DFT results

* InB3N4 (P-43m): DFT-PBE E_form -0.16 eV/atom
* Y2Mg3Zn5 (Amm2): DFT-PBEsol E_form -0.13 eV/atom